Crystal	Functional	Remark	ρ [g/cm^3]	Modulus of elasticity in tension [GPa]	Mean coordination number	Bond length averaged over all bonds [Å]	per-atom formation energy [eV/atom]
a-Ge₂₅As₃₁Se₄₄ (at.%)	r2SCAN+rVV10	a learned potential made the glass	4.465	21.3	2.80	2.429	-0.0770